intermetallic Ta4WCr (P4/mmm), neutral missing Ta atom (next to 1 Cr, 9 Ta and 4 W), 24 atoms per supercell, pure elements as reference
functional: PET-OMat-S (machine-learned potential)
defect formation energy: 3.9 eV

ordered Ge0.4Si0.6 (Cm), neutral missing Ge atom (site 4 of 4), Ge-rich limit, 30-atom supercell
functional: SCAN
remark: doubtful: it includes the strain energy of another functional's geometry
defect formation energy: 3.3 eV

Fe6Ge2P (P-62m), neutral Ge vacancy, 27-atom cell, from the pure elements
functional: OFR2
remark: doubtful: it includes the strain energy of another functional's geometry
defect formation energy: 1.5 eV

intermetallic Y3Pd3Ag2 (P63/mcm), neutral Ag antisite on the Y site, 32 atoms per supercell, pure elements as reference
functional: SevenNet-l3i5 (machine-learned potential)
defect formation energy: 1.6 eV